DFT results

With WC, we obtain for tetragonal AuPt₅ (P4/mmm) a density of electronic states g(E) within roughly 0.2 eV on either side of the Fermi level of 1.518 states/eV per atom.

Calculations on triclinic Ag₄S₃O₃ (P1) ((100) biaxial strain, ε = +2%) with LAK yield a computed direct gap Eg,dir of 0.339 eV.

Calculations on rhombohedral Mg₂SCl₂ (R3̄m) with r2SCAN+D4 yield a volume per atom of 20.2 Å3/atom.

Calculations on tetragonal Ga₃P₂As (I4̄m2) ((001) biaxial strain, ε = -1%) with PBEsol yield an energy difference ΔE with respect to the unstrained lattice of 2.024 meV/atom and an avg. in-plane stress (+ = tension) of -1.369 GPa.

Calculations on Hf3VC4 (Pm-3m) with PET-OMAD-S (machine-learned potential) (remark: without LO-TO splitting) yield a highest optical phonon frequency at Γ of 611 cm^-1.

With r²SCAN, we obtain for MgTi2Ir (Fm-3m) a density of electronic states g(E) within roughly 0.2 eV on either side of the Fermi level of 0.911 states/eV per atom, a ⟨vF⟩ of 2.251 10⁵ m/s, a ħω_p (directional average) of 3.048 eV and a ⟨ρλ⟩ (orientational average) of 14.20 10⁻¹⁶ Ω m².

Calculations on orthorhombic Au₂BaSi (Pmmn) with SevenNet-l3i5 (machine-learned potential) (remark: without LO-TO splitting) yield a highest optical phonon frequency at Γ of 246 cm^-1.

Calculations on BeZn5S4Se2 (P3m1) with optB86b-vdW yield a hole effective mass mh* harmonically averaged over directions of 0.418 m_e.

With PBEsol, we obtain for monoclinic Al₅P₄Sb (Cm) a longitudinal sound speed in the polycrystalline material of 6.808 km/s, a vt (polycrystal) of 3.790 km/s and a Debye temperature from elastic constants of 448.9 K.

Calculations on trigonal Al₂Fe₇ (P3̄m1) with MACE-MPA-0 (machine-learned potential) yield a volume per atom of 12.1 Å3/atom.

With PBEsol, we obtain for orthorhombic AgLiAu₆ (Cmmm) (+0.75% strain applied along the [010] axis) a density of electronic states g(E) within roughly 0.2 eV on either side of the Fermi level of 0.263 states/eV per atom, an energy difference ΔE with respect to the unstrained lattice of 0.149 meV/atom and a uniaxial stress (tension positive) of 0.480 GPa.

Calculations on tetragonal Ga₄NAs₂Sb (I4̄2m) with HSE06 yield a cell length a of 5.526 Å, a lattice parameter c of 10.72 Å, a density of 5.728 g/cm^3, a mean nearest-neighbor separation of 2.195 Å, a shortest As–neighbor distance in the first coordination shell of 2.458 Å and a longest As bond length in the first coordination shell of 2.458 Å.

With SevenNet-0 (machine-learned potential), we obtain for rhombohedral Zr₂Pt₂GePb (R3m) (remark: without LO-TO splitting) a highest optical phonon frequency at Γ of 193 cm^-1.

With PBEsol, we obtain for orthorhombic calcium disulfide (Immm) a formation energy from the elements of -1.34 eV/atom.

With PET-OMat-S (machine-learned potential), we obtain for orthorhombic AgIr₂Y₂ (Immm) an isotropic shear modulus μ (Hill approximation) of 30.27 GPa, a Young's modulus E in the Hill approximation of 83.31 GPa, a νH of 0.376, a longitudinal sound speed in the polycrystalline material of 3.793 km/s, a vt (polycrystal) of 1.691 km/s and a Debye temperature from elastic constants of 205.8 K.

Calculations on tetragonal GaNi₂Co (P4/mmm) (-2% strain applied along the [001] axis) with rVV10 yield a volume per atom of 11.7 Å3/atom.